Crystal & Space group & Theory & Polycrystalline shear wave velocity [km/s] & Debye temperature from elastic constants [K] \\
\hline
Sc$_2$NiPtSb$_2$ (scandium nickel platinum antimonide) & P$\bar{4}$m2 & PET-OMAD-S (machine-learned potential) & 2.683 & 329.2 \\
RbScGeBr3Cl3 & P1 & DFT (PBEsol) & 1.231 & 128.6 \\
CdAg$_2$GeS$_3$Se & Cm & HSE12s & 1.908 & 221.3 \\
Cd$_2$Si$_2$P$_3$As & C2 & DFT (PBEsol) & 2.973 & 354.9 \\
Ti$_3$MnAu$_8$ intermetallic & Immm & MACE-MPA-0 (machine-learned potential) & 2.100 & 271.8 \\
VWRhAu intermetallic & Pmmm & HSE06 hybrid DFT & 2.938 & 399.4 \\
GaYSi$_2$O$_7$ & C2 & PET-OMAD-S (machine-learned potential) & 3.786 & 561.0 \\
Au$_4$Ca$_4$AsP$_3$ & Imm2 & PET-OMat-S+D3(BJ) (machine-learned potential) & 2.246 & 272.4 \\
MnCrAlB$_2$ (manganese chromium aluminum boride) & C2/m & PET-OMat-S (machine-learned potential) & 4.984 & 783.1 \\
Hg$_2$Cu$_4$SiGeS$_8$ & Pm & DFT (PBEsol) & 2.330 & 291.2 \\
BaCaTi$_2$O$_6$ (barium calcium titanium oxide) & R3 & MACE-MPA-0 (machine-learned potential) & 3.415 & 476.9 \\
CaIr$_2$O$_6$ (calcium iridium oxide) & P$\bar{3}$1m & DFT (PBEsol) & 2.337 & 334.3 \\
ordered ZrTe$_{0.25}$S$_{0.75}$ & Pmm2 & HSE06 hybrid DFT & 3.550 & 439.2 \\
ordered Rb$_{0.5}$K$_{1.5}$Po & P$\bar{4}$m2 & PET-MAD-S 1.6 (machine-learned potential) & 1.380 & 124.3 \\
ordered Sn$_{0.25}$Ge$_{0.125}$Si$_{0.625}$ & Pmm2 & HISS & 3.798 & 437.7 \\
Rh2Ir & Immm & r2SCAN meta-GGA & 3.437 & 472.3 \\
Pd$_2$Al$_3$Sn intermetallic & Pn$\bar{3}$m & PET-OMat-S (machine-learned potential) & 1.264 & 160.7 \\
HgAs2 & Pna21 & DFT (PBEsol) & 1.686 & 187.4 \\
ordered Nb$_3$Te$_{0.5}$Se$_{0.5}$ & Pm$\bar{3}$ & PET-OMAD-S (machine-learned potential) & 3.038 & 389.8 \\
RuPt intermetallic & P4/mmm & PET-OMAD-S (machine-learned potential) & 3.055 & 418.9 \\
Ba2SrCaSe4 & Cmmm & PET-OMat-S+D3(BJ) (machine-learned potential) & 2.359 & 244.8 \\
Al$_2$In$_3$As$_2$NP$_2$ & Cm & PET-OMAD-S (machine-learned potential) & 2.721 & 324.2 \\
Hf$_2$NiAl intermetallic & Pmm2 & HSE06 hybrid DFT & 2.054 & 263.8 \\
MgSi$_2$O$_5$ & Cmcm & DFT (PBEsol) & 4.888 & 766.8 \\